DFT results

OH-terminated α-cristobalite SiO2(101) with 4.9 single Si-OH groups per nm², band of the O-H stretch of OH bonded to Hf (the lower in wavenumber of 2 such; one mode per cell) at the reacting site before the step O-HfCl(OH)2* + H2O → O-Hf(OH)3* + HCl (earlier: HfCl4 binds at O-H and loses Cl as HCl, then H2O replaces the grafted group's Cl with OH, releasing HCl (twice)), 1.6 nm² supercell; r2SCAN+rVV10 (remark: not checked against measurements); infrared intensity I⊥ (per cell, field perpendicular to the surface plane): 22 km/mol